Computed values

Ti3Nb [#139]
functional: PBE
N(E) within ~0.2 eV of EF: 1.674 states/eV per atom
⟨vF⟩: 2.284 10⁵ m/s
ΔE relative to Pm-3m: -1.69 meV/atom

AuGaSe2 [#187]
functional: r2SCAN
N(E) within ~0.4 eV of EF: 0.588 states/eV per atom

BaMgSe2 [#166], at a pressure of 2 GPa
functional: PBE
lattice parameter along the a axis: 4.251 angstrom
unit cell dimension c: 20.91 angstrom
mass density: 4.865 g/cm^3
mean nearest-neighbor separation: 2.926 angstrom
shortest Ba–X distance (X in the first shell): 3.213 angstrom
distance from barium to the furthest atom in its first coordination sphere: 3.213 angstrom

Hf2Ga6C [#225]
functional: LDA
remark: doubtful: it includes the strain energy of another functional's geometry
formation energy from the elements: 0.2 eV atom⁻¹

NaAu3S2 [#227]
functional: PW91
remark: doubtful: the gap is so narrow that the bands may be inverted
conduction-band effective mass: 0.13 m0

kesterite Cu2ZnSnSe4
functional: PBE
formation energy from the elements: -0.4 eV atom⁻¹
experimental value: formation enthalpy -391.91 kJ/mol (298 K, calorimetry from elements)

Ir5CoAl6 [#65], -2% strain applied along the [100] axis
functional: PBE
magnetization M: 0.0 μB/atom

MgAg2 [#194]
functional: PBE
calculated energy band gap: 0.0 eV

HfMoS5 [I4mm]
functional: PBEsol
N(E) within ~0.2 eV of EF: 0.566 states/eV per atom

ordered ZnS0.75Se0.25 [#156], under biaxial strain of +1% in the (11-20) plane
functional: HSE06@PBE
calculated energy band gap: 2.6 eV

In2GaSbAs2 [#8]
functional: PBEsol
average of the 4 shortest interatomic distances from the Sb site: 2.751 angstrom

YCu2Er [#225], with the lattice vectors of YCu2In
functional: r2SCAN
θD from the mean sound velocity: 294.7 K